alpha-Al2O3 (R-3c), Pt on Al's site, charge -2, spin 1/2, about C1 symmetry, nucleus: Pt with 3 O at 2.01 to 2.12 Å, part of the defect and with the most spin / r2SCAN on HSE06 geometries (remark: transition-metal guests' couplings missed their lab check; this charge is never the stable one; the orbital term is left out, and may be large; in a test radical the isotropic part was over 25% off the all-electron value) / axial component (A_∥ − A_iso)/2 of the ¹⁹⁵Pt hyperfine tensor -253 MHz
C (Fd-3m), Pt on C's site, charge -1, spin 3/2, about Td symmetry, nucleus: Pt with 4 C at 1.88 Å, part of the defect and with the most spin / r2SCAN on HSE06 geometries (remark: transition-metal guests' couplings missed their lab check; the orbital term is left out, and may be large; in a test radical the isotropic part was over 25% off the all-electron value) / axial component (A_∥ − A_iso)/2 of the ¹⁹⁵Pt hyperfine tensor 0.00 MHz
AlN, platinum at the aluminum position, charge -2, spin 1/2, about C1 symmetry, nucleus: Pt with 3 N at 2.06 to 2.18 Å, part of the defect and with the most spin / HSE (remark: transition-metal guests' couplings missed their lab check; the orbital term is left out, and may be large) / axial component (A_∥ − A_iso)/2 of the ¹⁹⁵Pt hyperfine tensor -280 MHz